CsNaLiGaAs2 (space group Pbcm) was studied in r²SCAN, where its total magnetic moment per atom equals 0.00 μB per atom. Nb$_2$In$_4$Ga (space group P4/mbm, no. 127) was studied in r²SCAN, where its total magnetic moment per atom equals 0.00 μB per atom.